First-principles data

[LDA] Li₃ScB₂O₆ in P2₁/c, substitutional Si impurity at the B site (Si_B), 1-in-8 replacement: net spin moment of the cell = 1 μB, largest spin moment on one atom = 0.333 μB
[HSE06] Mg₅YAg₆(001) slab in P2/m, thickness t = 21.3 Å: density of states within about 0.2 eV of the Fermi level = 0.330 states/eV per atom
[PBEsol] YGeBi in Cmcm: volume = 25 Å³ per atom
[r2SCAN] Ba₃Pb₅ in Cmcm, substitutional Ga impurity at the Pb site (Ga_Pb) (11-fold site), 1-in-20 replacement: density of states within about 0.4 eV of the Fermi level = 0.460 states/eV per atom
[WC] RbKNaSb in F4̄3m (remark: doubtful: it includes the strain energy of another functional's geometry): energy of formation = -0.4 eV per atom
[optPBE-vdW] Ni₃AgCu₄ in Pmm2: calculated band gap = 0.0 eV
[rVV10] Mo2S3Te in Pmc21, sheet, 1 layer (remark: doubtful): electron affinity = 4.8 eV
[vdW-DF2] Nb₂MoSi₂ in P4/mbm: energy of formation = -0.3 eV per atom
[r2SCAN+SOC] NiAs-type TiSe, substitutional Cd impurity at the Ti site (Cd_Ti), 1-in-18 replacement: density of states within about 0.4 eV of the Fermi level = 0.743 states/eV per atom
[PBEsol] Ga₄Al₃As₇ in R3, neutral Al self-interstitial (Alᵢ), 42-atom supercell, referenced to the pure elements (remark: doubtful): defect formation energy = 2.8 eV
[r2SCAN] MgGd3AlS7 in P63, neutral Mg-on-Gd antisite, 24-atom cell: net spin moment of the cell = 34.07 μB, largest spin moment on one atom = 7.013 μB
[PBEsol] UCuSb2 in P4/nmm, (101) surface, 7.8 Å film: density of states within about 0.2 eV of the Fermi level = 2.135 states/eV per atom, spin polarisation near the Fermi level = 79.05 %, largest spin moment on one atom = 2.216 μB
[PET-MAD-S 1.6 (machine-learned potential)] BaPbAl₄S₈ in P422: bulk modulus = 38 GPa
[MACE-MPA-0 (machine-learned potential)] La₂Pd₄P₃ in I4̄m2: elastic constant C44 = 31.79 GPa, Poisson's ratio (Hill average) = 0.350, longitudinal speed of sound in a polycrystal = 4.546 km/s, transverse speed of sound in a polycrystal = 2.184 km/s, elastic Debye temperature = 273.5 K
[r2SCAN] Hf2ZrPd9 in P4/mmm, neutral Zr-on-Pd antisite (site 3 of 4), 24-atom cell: mean outward shift of the defect site's first shell of neighbours = 0.036 Å, largest shift of a host atom = 0.072 Å
[HSEsol] Cs3H2F in I4/mmm, (100) surface, 10.8 Å film: calculated smallest direct gap = 2.727 eV
[r2SCAN] Hf₂RuZn(110) slab in P4/mmm, thickness t = 13.6 Å: density of states within about 0.2 eV of the Fermi level = 0.475 states/eV per atom
[PBEsol] Ba4SbTe2Br in I4/mmm, (100) surface, 3.4 Å film: surface energy = 0.4 J/m²
[HSE06] Pt₂CuAl in Pmmm, substitutional Li impurity at the Cu site (Li_Cu), 1-in-8 replacement: density of states within about 0.4 eV of the Fermi level = 0.193 states/eV per atom
[rVV10] Ge₂Sb₄STe₇ in Pm, ultrathin sheet, 1-layer-thick film: energy of formation = -0.1 eV per atom
[B1WC] InRhF₆ in R3̄, substitutional Ru impurity at the Rh site (Ru_Rh), 1-in-4 replacement: calculated widest gap near the Fermi level = 2.302 eV, calculated gap between filled and empty levels = 2.302 eV, net spin moment of the cell = 1 μB, largest spin moment on one atom = 0.878 μB
[HSE06] CaY₃ in P6₃/mmc, substitutional Ba impurity at the Ca site (Ba_Ca), 1-in-6 replacement (remark: doubtful: it includes the strain energy of another functional's geometry): substitution energy = 0.4 eV
[HSE06] Hf₃GaN₂ in P6₃/mmc: energy of formation = -1.4 eV per atom
[HSE06] CsRbS₂ in Imm2, neutral vacancy on the Rb sublattice (V_Rb), 32-atom simulation cell: calculated widest gap near the Fermi level = 2.529 eV, net spin moment of the cell = 1 μB, largest spin moment on one atom = 0.084 μB